## zinc-blende GaAs, nitrogen-vacancy pair (NAs–VGa), charge -2, spin 1/2, about C1 symmetry, nucleus: As with 4 Ga at 2.45 to 2.50 Å, 4.16 Å from the atom with the most spin
HSE06 results
remark: the isotropic part lacks core polarization; in a test radical the isotropic part was over 25% off the all-electron value
⁷⁵As isotropic hyperfine coupling constant a_iso: 23.8 MHz
axial hyperfine interaction parameter b for ⁷⁵As (where A∥ = a + 2b): 16.7 MHz